Calculated properties

compound & system & functional & remark & harmonic frequency [cm⁻¹] \\
\hline
α-cristobalite SiO2(101) with 4.9 single silanols per nm² & band of the Mo-O stretch of O bonded to Mo (mixed with the Si-O stretch of O bonded to Mo and Si; the lower in wavenumber of 2 such; one mode per cell) at the reacting site after the step O-MoOCl3* + H → O-MoOCl2* + HCl (earlier: MoOCl4 binds at O-H and loses Cl as HCl), 1.6 nm² cell & rev-vdW-DF2 & such values missed their lab check in r2SCAN+rVV10; the product may have lower forms & 975 \\